| crystal | symmetry | system | theory | remark | result |
|---|---|---|---|---|---|
| bare Cu(111) surface | - | reaction Ru(tmm)(CO)3 → Ru(tmm)(CO)2* + CO* (Ru(tmm)(CO)3 = tricarbonyl(trimethylenemethane)ruthenium) at a full inhibitor layer of aniline (bound by aniline → C6H6N* + ½ H2; 5.4 per nm²), less one molecule per cell,, 1.48 nm² supercell, gas pressure 10 Pa | transition-state theory on r2SCAN+rVV10 | not checked against measurements; a surface atom is drawn up, over an unknown barrier; from a constrained structure, not a true saddle; the final products' energy is unknown; with estimated vibrations | log10(r<sub>net</sub> / s⁻¹) per site at 150 °C, competing reactions neglected -35.5; log10(r<sub>net</sub> / s⁻¹) per site at 250 °C, competing reactions neglected -28.8; log10(r<sub>net</sub> / s⁻¹) per site at 350 °C, competing reactions neglected -24.3 |
| polar orthorhombic HfO<sub>2</sub> | Pca2<sub>1</sub> | Mo interstitial defect (Mo<sub>i</sub>) | G0W0 from r2SCAN + r2SCAN relaxation energies | a lower state may be missing; less sure for a partly filled d or f shell; the host's gap may be too narrow; not converged with the cell's size; not checked against measurements | (+2/+1) charge transition level above the VBM 3.42 eV; (+1/0) charge transition level above the VBM 4.26 eV |
| bare Ru(0001) surface | - | reaction Ru(EtCp)2 → C14H17Ru* + H* (by C-H scission; Ru(EtCp)2 = bis(ethylcyclopentadienyl)ruthenium) at a full inhibitor layer of diethyl disulfide (bound by Et2S2 → 2 C2H5S*; 2.5 per nm²), 1.57 nm² supercell, gas pressure 10 Pa | transition-state theory on r2SCAN+rVV10 | not checked against measurements; an unconfirmed saddle; the inhibitors move aside, over an unknown barrier; with estimated vibrations | Arrhenius E<sub>a</sub> of the reaction from the adsorbed state at 250 °C 0.63 eV; log10 of the prefactor of the reaction from the adsorbed state in s⁻¹ at 250 °C 12.8; log10 of the first-order rate constant for reaction of the adsorbed species, in s⁻¹, at 250 °C 6.7; log10 of the reverse rate constant in s⁻¹ at 250 °C 9.6; base-10 logarithm of the reactive sticking coefficient, 250 °C -6.8 |
| substitutional indium impurity on a host site 2.2 Å below the stepped (211) face of rhodium | - | - | RPBE on rescaled rev-vdW-DF2 geometries | the same calculation in rev-vdW-DF2 missed its lab check on pure metals | substitutional impurity formation energy (μ_In set by gaseous InH<sub>3</sub> minus 3/2 H<sub>2</sub>, μ_Rh by bulk solid Rh) -2.11 eV; E<sub>segr</sub> from a like site at 4.5 Å depth to this site (negative if exothermic) -0.36 eV |
| amorphous InGaZnO<sub>4</sub> generated with a cooling rate of 3 K/ps | - | O atom (bonded to 2 Ga and 1 Zn; 1.51 Å from the defect) at interstitial H (charge -1; as a hydroxyl; nearest metals Ga at 2.4 Å, Zn at 2.6 Å, Ga at 2.6 Å, In at 2.7 Å and In at 2.9 Å) | r²SCAN | not checked against measurements; a learned potential made the glass; metals trap two of the electrons, and in HSE06 such forms are almost never as stable as charge +1; includes a lasting rearrangement of the glass; without the cell's charged background, about 0.2 eV higher per unit of positive charge; with the core hole its sign may differ | initial-state oxygen 1s core-electron binding energy minus its mean value in the film without defects -0.10 eV; O 1s BE shift (initial state only, same atom, defective minus pristine) -0.13 eV |
| bare Mo(110) surface | - | reaction MoCl5 → MoCl4* + Cl* at a full inhibitor layer of diethyl disulfide (bound by Et2S2 → 2 C2H5S*; 2.6 per nm²), 1.54 nm² supercell | optB88-vdW//r2SCAN+rVV10 | not checked against measurements; the inhibitors move aside, over an unknown barrier | ΔE, separated reactants → adsorbed products -4.37 eV |
| amorphous Al<sub>2</sub>O<sub>3</sub> film surface with an areal OH density of 7.2/nm² | - | reaction O-H* + MoCl5 → O-MoCl4* + HCl at a full inhibitor layer of dichlorodimethylsilane (bound by SiMe2Cl2 + H* → SiC2H6Cl* + HCl; 3.6 per nm²), 1.11 nm² supercell, gas pressure 10 Pa | transition-state theory on HSE06-D3(BJ)//r2SCAN+rVV10 | not checked against measurements; from a constrained structure, not a true saddle; one patch of a glass that a learned potential made; the slab has a lower form; with estimated vibrations | log10 of the first-order rate constant for reaction of the adsorbed species, in s⁻¹, at 400 °C -24.9 |
| Cu<sub>2</sub>O(100) representing native copper oxide (bridging OH density 5.6 nm⁻²) versus a-SiO<sub>2</sub> (OH density 4.1 nm⁻²) | - | initial uptake of tetraisopropoxohafnium with no inhibitor, partial pressure of the precursor: 10 Pa | transition-state theory on rev-vdW-DF2//r2SCAN+rVV10 (no better than guessing on published processes) | this method missed its lab check on sticking probabilities; first steps on ideal surfaces, not a film's selectivity; one patch of a glass that a learned potential made; the slab has a lower form; this approach missed its lab check on selectivity | log10(rate on oxidised Cu / rate on SiO<sub>2</sub>) at 150 °C 0.0; log10(rate on oxidised Cu / rate on SiO<sub>2</sub>) at 250 °C 0.0; log10(rate on oxidised Cu / rate on SiO<sub>2</sub>) at 350 °C 0.2 |
| α-quartz SiO<sub>2</sub> | P3<sub>2</sub>21 | Se-for-O substitution (Se<sub>O</sub>), charge state 0 | r²SCAN | such values missed their lab check | oxygen 1s initial-state chemical shift in binding energy, referenced to the perfect lattice and averaged over the 2 atoms in the higher-valued of 2 distinct sets lying 3.2 Å from the centre of the defect 0.03 eV; initial-state O 1s BE shift vs. pristine bulk (one atom at 3.3 Å from the defect center, lower-valued of 2 distinct environments there) -0.06 eV; initial-state O 1s core-level binding energy shift relative to the pristine crystal for an atom 3.3 Å from the defect center (higher value of 2 inequivalent site types at that distance) 0.20 eV; initial-state O 1s core-level binding energy shift relative to the pristine crystal for an atom 3.8 Å from the defect center 0.13 eV; initial-state O 1s core-level binding energy shift relative to the pristine crystal for an atom 4.9 Å from the defect center -0.13 eV; initial-state O 1s core-level binding energy shift relative to the pristine crystal for an atom 5.3 Å from the defect center -0.08 eV |
| a-Si<sub>3</sub>N<sub>4</sub> with 4.3 NH<sub>2</sub>/nm² and 4.3 NH/nm² | - | reaction [CH3O3S]* + MoCl5 → Cl* + [CH3O3S]MoCl4 at a full inhibitor layer of methanesulfonic acid (bound by MeSO3H + NH2* → CH3SO3* + NH3; 3.4 per nm²), 1.16 nm² supercell, gas pressure 10 Pa | transition-state theory on r2SCAN+rVV10 | not checked against measurements; its edge-sharing tetrahedra may be unusually reactive; one patch of a glass that a learned potential made; the slab has a lower form; with estimated vibrations | log10 of the prefactor of the reaction from the adsorbed state in s⁻¹ at 400 °C 13.2; log10 of the first-order rate constant for reaction of the adsorbed species, in s⁻¹, at 400 °C -4.1 |
| amorphous In-Ga-Zn-O (In:Ga:Zn = 2:1:2) | - | O atom (bonded to 1 In, 1 Ga and 1 Zn; to 1 In, 1 Ga and 2 Zn without the defect; 3.17 Å from the defect) at an O vacancy holding one H (charge +1; as H on metal; the missing O was bonded to 3 In and 1 Zn; nearest metals Zn at 1.8 Å, In at 2.2 Å, In at 2.4 Å, In at 2.6 Å and In at 3.2 Å) | HSE06 on r2SCAN geometries | such values missed their lab check; a learned potential made the glass | electric quadrupole coupling constant C_Q of the O-17 nucleus -3.92 MHz |
| asymmetric Σ75 (3 -4 0)/(2 -11 10) coincidence site lattice boundary of 52.2° misorientation in CsCl-type IrAl with Ir substituted for Al | - | 5.95 antisite defects per nm², lowest-energy structure found | RPBE | not checked against measurements | per-antisite average segregation energy relative to a bulk IrAl substitutional site (negative values favour segregation) -1.46 eV |
| wurtzite AlN co-doped with Ca (16.7% of cation sites) and V (8.33% of cation sites) | - | zero stress, one Al<sub>36</sub>Ca<sub>8</sub>V<sub>4</sub>N<sub>48</sub> special quasirandom structure (SQS) | HSE | this method missed its lab check | calculated energy gap (counting any defect levels) 1.88 eV |
| Ge-H bond breaking on germanium with H2O as the attacking species (GeH(GeH<sub>3</sub>)<sub>2</sub>-H cluster, aq.) | - | direct pathway with no adduct intermediate, in pure water, 6 extra water molecules treated explicitly | ωB97M-V/C-PCM//B3LYP-D4 | this method missed its lab check | Gibbs free energy of the reactant complex relative to the separated reactants at 25 °C 41.1 kJ/mol; Gibbs free energy of activation for Ge–O bond formation, Ge–H bond cleavage and H transfer at 25 °C relative to the separated reactants 208.4 kJ/mol; relative free energy of the product complex (PC) at 25 °C, with the sum of the isolated reactants set to zero 30.1 kJ/mol |
| a free-standing (001) film of 2 cation layers cut from monoclinic (P21/c) Hf0.5Zr0.5O2 | - | Hf and Zr in alternate planes, bare | r2SCAN+rVV10 | not checked against measurements; it may have no barrier to the lower form; only metastable | ⟨d<sub>bond</sub>⟩ in cation layer 1 from the higher-E<sub>vac</sub> face 2.067 angstrom; ⟨d<sub>bond</sub>⟩ in cation layer 2 from the higher-E<sub>vac</sub> face 2.051 angstrom |
| gaseous ReO(NH2) | - | name: amidooxorhenium | ωB97M-V without VV10//ωB97X-D3(BJ) | - | total dipole moment 3.85 D |
| electron-impact ion-pair formation from gas-phase WF<sub>3</sub>Cl giving WF<sub>3</sub>⁺ and Cl⁻ | - | - | r2SCAN-D4//ωB97X-D3(BJ) | not checked against measurements; a ground state's spin is unsure | thermochemical onset at 0 K 8.72 eV |
| beta-Ga2O3 | C2/m | Cu migration by the interstitial mechanism, path: the lowest for long-range travel along one line, charge +1 | r²SCAN | not checked against measurements | migration barrier 0.20 eV; pressure derivative of the migration barrier, dE_m/dP -0.4 Å³; strain derivative of the migration barrier for biaxial strain in the (001) plane (tensile positive) 8 meV/%; slope of the hopping barrier versus tensile strain for uniaxial loading along [100] -3 meV/% |
| 2×1-reconstructed Si(001), otherwise H-terminated | - | reaction SnH4(g) → SnH3* + H* (dissociative adsorption; SnH3 goes to the Ge atom and H to the Si atom) at the two atoms of one dimer (bare Si and bare Ge), 2.36 nm² surface cell | RPBE//r2SCAN+rVV10 | not checked against measurements | adsorption energy before reaction, E(adsorbed) − E(separated) 0.07 eV; reaction energy ΔE, separated reactants → product -1.78 eV |
| CoCp(CO)2 adsorbed on Si(100)-(2×1), with one NH2 and one H on each dimer, and every NH2 on the same side of the row | - | 0.85 intact molecules per nm² | r2SCAN+rVV10 | not checked against measurements | E<sub>ads</sub> (negative for stable adsorption) -0.59 eV |
| reaction Ir(MeCp)(chd)* → Ir(chd)* + (MeCp)* on Ir(111) precovered with 3.7 NH per nm² | - | 1.61 nm² cell, chd: 1,3-cyclohexadiene | r2SCAN+rVV10//rev-vdW-DF2 | the same calculation in rev-vdW-DF2 missed its lab check on clean surfaces' barriers; the search may have missed a lower arrangement of the layer; the clean surface's value is doubtful; DFT didn't follow the whole path; it binds differently on the clean surface | change in transition-state energy from the clean surface, with both energies relative to the gas 1.11 eV |
| Al<sub>3</sub>Sc (L12, Cu3Au structure type), Σ5 (310)[001] symmetric tilt GB, Cl on Sc site | - | Sc-site substitution, d = 1.7 Å from the GB plane, GB area per solute 1.06 nm² | r²SCAN | not checked against measurements | bulk-to-segregation-site energy difference for the solute, substitutional in bulk Al<sub>3</sub>Sc as reference (negative = exothermic segregation) -1.31 eV |
| isolated neutral Sr–Au atom pair | - | lowest electronic state found, relative to the separated-atom limit | scalar-relativistic r2SCAN | not checked against measurements | interaction potential at an internuclear distance of 2.4 Å -2.392 eV |
| gas-phase reaction HfCl4 + Si(OH)(OSiH3)3 → Hf(OSi(OSiH3)3)Cl3 + HCl | - | second reactant: a molecular model of a lone silanol; surface modeled: silica | ωB97M-V//ωB97X-D3(BJ) | another of the model's groups binds in the highest saddle, which may lie too low | Eckart-barrier tunneling enhancement factor at the highest saddle point at 100 °C 1; Eckart-barrier tunneling enhancement factor at the highest saddle point at 200 °C 1; Eckart-barrier tunneling enhancement factor at the highest saddle point at 300 °C 1; Eckart-barrier tunneling enhancement factor at the highest saddle point at 400 °C 1 |